Simulation summary

At the DFT (PBEsol) level, La₂ThBe₃Si₃ (#193) shows a computed E_gap of 0.00 eV.
According to HSE06 hybrid DFT, AgZn2GaSe4 (I-4) has a computed E_gap of 1.58 eV.
At the HSE06 hybrid DFT level, pyrite-type ZnSe2 (Pa-3) shows a computed E_gap of 1.67 eV.
According to GW (G0W0@r2SCAN), RbAu (rubidium auride) (#221) (start: r²SCAN) has a computed E_gap of 1.54 eV.
According to HSE06 hybrid DFT, CsGa₂SbSe₂ (#115) has a computed E_gap of 0.88 eV.
According to HSE06 hybrid DFT, PdPtSe₂ (#47) has a computed E_gap of 0.12 eV.
At the HSE06 hybrid DFT level, orthorhombic antiperovskite Ca₃PN shows a computed E_gap of 2.07 eV.
According to HSE06 hybrid DFT, Li₃ICl₆ (#2) has a computed E_gap of 3.28 eV.
According to DFT (PBEsol), MgZn2-type ThTc₂ has a computed E_gap of 0.00 eV. Measurements on it find a band gap of 0 eV (C-14, a metal, no gap).
At the HSE06 hybrid DFT level, Li10Zr6S17 (C2/m) shows a computed E_gap of 1.85 eV.
According to DD-r2SCANH with spin-orbit coupling, Pb₂SiO₄ (lead orthosilicate) (#8) has a computed E_gap of 5.14 eV.
According to HSE06 hybrid DFT, LiAlTe₂ (lithium aluminum telluride) (#122) has a computed E_gap of 3.09 eV.
At the r2SCAN meta-GGA level, Mg₄Zn₃ (#191) shows a computed E_gap of 0.00 eV.
At the HSE06 hybrid DFT level, Pb₂Bi₂SiO₄(PO₄)₂ (#24) shows a computed E_gap of 3.62 eV.
At the HSE06 hybrid DFT level, NbTe₄I (#15) shows a computed E_gap of 0.77 eV.
According to HSE06 hybrid DFT, K3OBr (Pm-3m) has a computed E_gap of 2.20 eV.